Calculated properties

## rhombohedral Ni8ZrY3 in R3m, rhombohedral
DFT (r2SCAN) results
interband ε2 (3 eV): 15
interband ε2 (5 eV): 7.8

## tetragonal NbRu2Ge in I4/mmm, tetragonal
DFT (r2SCAN) results
interband ε2 (3 eV): 36
interband ε2 (5 eV): 13

## tetragonal ScYP2 in P4/mmm, tetragonal
DFT (r2SCAN) results
interband ε2 (3 eV): 11
interband ε2 (5 eV): 7.3

## trigonal CuPd10Mg6 in P-31m, trigonal
DFT (r2SCAN) results
interband ε2 (0.5 eV): 62
interband ε2 (0.75 eV): 42
interband ε2 (1 eV): 27
interband ε2 (1.25 eV): 23
interband ε2 (1.5 eV): 19
interband ε2 (2 eV): 14

## Sr2SnN in Cmcm
r2SCAN+rVV10 results
interband ε2 (0.5 eV): 5.4
interband ε2 (0.75 eV): 11
interband ε2 (1 eV): 8.0
interband ε2 (1.25 eV): 5.4
interband ε2 (1.5 eV): 6.9
interband ε2 (2 eV): 8.1

## tetragonal InPd4Ca2As3 in P-4m2, tetragonal
DFT (r2SCAN) results
interband ε2 (0.5 eV): 75
interband ε2 (0.75 eV): 42
interband ε2 (1 eV): 25
interband ε2 (1.25 eV): 22
interband ε2 (1.5 eV): 17
interband ε2 (2 eV): 8.9

## cubic Mg2Ca6O in Fm-3m, cubic
DFT (r2SCAN) results
interband ε2 (0.5 eV): 40
interband ε2 (0.75 eV): 19
interband ε2 (1 eV): 21
interband ε2 (1.25 eV): 23
interband ε2 (1.5 eV): 14
interband ε2 (2 eV): 8.5

## Fe2NiAl4 in I4/mmm
DFT (r2SCAN) results
interband ε2 (3 eV): 12
interband ε2 (5 eV): 8.6

## Mg3Ag2Al in P4/mmm
DFT (r2SCAN) results
interband ε2 (3 eV): 5.7
interband ε2 (5 eV): 1.5

## cubic Rh7Y4P6 in Im-3m, cubic
DFT (r2SCAN) results
interband ε2 (0.5 eV): 30
interband ε2 (0.75 eV): 24
interband ε2 (1 eV): 38
interband ε2 (1.25 eV): 25
interband ε2 (1.5 eV): 27
interband ε2 (2 eV): 20

## tetragonal Pd2VMg in P4/mmm, tetragonal
DFT (r2SCAN) results
interband ε2 (0.5 eV): 80
interband ε2 (0.75 eV): 58
interband ε2 (1 eV): 52
interband ε2 (1.25 eV): 45
interband ε2 (1.5 eV): 39
interband ε2 (2 eV): 20

## tetragonal IrRh2ScB in P4/mmm, tetragonal
DFT (r2SCAN) results
interband ε2 (0.5 eV): 25
interband ε2 (0.75 eV): 18
interband ε2 (1 eV): 11
interband ε2 (1.25 eV): 15
interband ε2 (1.5 eV): 23
interband ε2 (2 eV): 27

## tetragonal W2SrSi2C in P4/mmm, tetragonal
DFT (r2SCAN) results
interband ε2 (0.5 eV): 21
interband ε2 (0.75 eV): 18
interband ε2 (1 eV): 19
interband ε2 (1.25 eV): 20
interband ε2 (1.5 eV): 21
interband ε2 (2 eV): 21

## tetragonal GaPd12Hf3 in P4/mmm, tetragonal
DFT (r2SCAN) results
interband ε2 (0.5 eV): 21
interband ε2 (0.75 eV): 20
interband ε2 (1 eV): 14
interband ε2 (1.25 eV): 16
interband ε2 (1.5 eV): 23
interband ε2 (2 eV): 31

## cubic PdRhNb6 in Pm-3, cubic
DFT (r2SCAN) results
interband ε2 (0.5 eV): 130
interband ε2 (0.75 eV): 83
interband ε2 (1 eV): 69
interband ε2 (1.25 eV): 58
interband ε2 (1.5 eV): 52
interband ε2 (2 eV): 36

## hexagonal SnZnHf4N2 in P-6m2, hexagonal
DFT (r2SCAN) results
interband ε2 (3 eV): 14
interband ε2 (5 eV): 5.9